First-principles data

PET-OMat-S (machine-learned potential) run on LiPd2Cu9 (P-3m1) finished: ΔH_f = -0.1 eV per atom
mBEEF run on LaInS2 (P63/mmc) finished: CBM effective mass = 0.74 m_e
vdW-DF2 run on cristobalite-type PNO (I2₁2₁2₁, orthorhombic) finished: average volume per atom = 13 A^3/atom
DFT-r2SCAN run on MgV2Rh3 (P4/mmm) finished: average volume per atom = 14 A^3/atom